Computed values

- spinel Y2CdS4 [Fd-3m], +3% (001) biaxial strain: PBE0 calculated lowest direct bandgap 2.807 eV
- cubic barium titanate [Pm-3m]: r²SCAN0 calculated VBM–CBM gap 4.20 eV; vs expt.: band gap = 3.41 eV (thermal gap from high-temperature equilibrium conductivity (above 600 C), conductivity minimum vs PO2)
- alpha-lead fluoride [Pnma], -1% (010) biaxial strain: GGA-PBEsol static ε_r 37.7; vs expt.: unstrained PbF2 (phase not stated): static permittivity = 26.3 (298 K)
- K6SbBi [P-6m2]: r²SCAN (remark: doubtful: it includes the strain energy of another functional's geometry) formation energy per atom -0.53 eV atom⁻¹
- potassium yttrium vanadium oxide KYVO4 [Pbcm]: PBE+U volume 13.7 Å^3/atom
- Te3MoO12 [Im-3m]: LDA density ρ 5.244 g/cm³, mean nearest-neighbour distance 1.877 Å, a-axis lattice constant 7.517 Å, d_avg (Te site to first-shell neighbours) 1.881 Å
- wurtzite beryllium telluride, -3.6% (0001) biaxial strain: GFN1-xTB (tight binding) volume 20.2 Å^3/atom
- scandium zinc thallium carbide ScZnTlC2 [P-4m2]: GGA-PBEsol (remark: doubtful: it includes the strain energy of another functional's geometry) formation energy per atom 0.72 eV atom⁻¹